DFT results

ordered Ag5Te2Se0.5S0.5 (C2) by r2SCAN => crystal density 6.839 g/cm^3, average nearest-neighbor distance ⟨dNN⟩ 2.628 Å, lattice constant a 4.610 Å, b lattice parameter 13.71 Å, cell parameter along the c axis 13.06 Å, β angle of the conventional unit cell 90.01 degrees
Sr2Ag2In intermetallic (C2/c), (100) slab, film thickness 15.4 Å by PBEsol => D(E) averaged from about 0.2 eV below to about 0.2 eV above EF 0.618 states/eV per atom
Ag3PTe4 (Pmn21), (100) slab, film thickness 8.7 Å by HISS (remark: doubtful: it includes the strain energy of another functional's geometry) => surface energy 0.2 J/m2
TiV2Mn intermetallic (Immm), (100) slab, film thickness 4.4 Å by SevenNet-0 (machine-learned potential) => surface energy 2.8 J/m2
cesium magnesium chromium hydride (Cs2MgCrH6) (P-3m1) by HSE06 => lattice constant a 6.372 Å, cell parameter along the c axis 5.028 Å, crystal density 3.270 g/cm^3, average nearest-neighbor distance ⟨dNN⟩ 2.094 Å, mean interatomic distance between cesium and its 18 nearest neighbouring atoms 3.497 Å
silver copper tin selenide (Ag2CuSnSe4) (I-4), (100) slab, film thickness 14.7 Å by HSE06 => workfunction 5.4 eV
ordered Hf1.5Ti1.5Al0.25In0.75 (Fmm2) by PET-OMAD-S (machine-learned potential) => ΔHf -0.1 eV atom⁻¹
palladium boride (Pd3B) (P6322) by TM => D(E) averaged from about 0.4 eV below to about 0.4 eV above EF 0.366 states/eV per atom
InGa5P6 (Pmm2), neutral P-on-Ga antisite (site 3 of 3), 24-atom cell, from the pure elements by TM (remark: doubtful: it includes the strain energy of another functional's geometry) => formation enthalpy 2.8 eV
Sb6SSe3Te5 (Cm) by HISS => calculated minimum direct band gap 0.587 eV, orientationally averaged effective hole mass (harmonic average) 0.239 mₑ
FePd3Cu intermetallic (Cmcm), (001) slab, film thickness 3.9 Å by GAM => D(E) averaged from about 0.2 eV below to about 0.2 eV above EF 1.001 states/eV per atom, spin polarization near EF -62.31 %, maximum local spin moment 3.409 μB
YRh2Zn2 intermetallic (P4/mbm), (100) slab, film thickness 18.0 Å by r2SCAN => average nearest-neighbor distance ⟨dNN⟩ 2.588 Å, z_max − z_min of the slab's atomic positions 16.55 Å, minimum interatomic distance 2.413 Å
chalcopyrite silver aluminum ditelluride, substitutional hafnium impurity at the aluminum site, substitution level 1/10 by LDA (remark: doubtful: the moment doesn't fit the electron count, so bands are partly filled on this k-mesh) => total spin moment ms of the cell 0.750 μB, maximum local spin moment 0.351 μB
Nb3In intermetallic (Pm-3n), substitutional hafnium impurity at the niobium site, substitution level 1/24 by r2SCAN+SOC (remark: doubtful: the cells may differ in a second way, such as a distortion that only some of them made, so their differences needn't come from the stated change) => D(E) averaged from about 0.4 eV below to about 0.4 eV above EF 1.136 states/eV per atom
magnesium gallium arsenide (MgGaAs) (C2), (001) slab, film thickness 7.5 Å by r2SCAN+D3(BJ)-ATM => surface energy 0.4 J/m2
AISe (R-3m), substitutional gold impurity at the indium site, substitution level 1/7 by N12 (remark: doubtful: it includes the strain energy of another functional's geometry) => substitutional energy 0.9 eV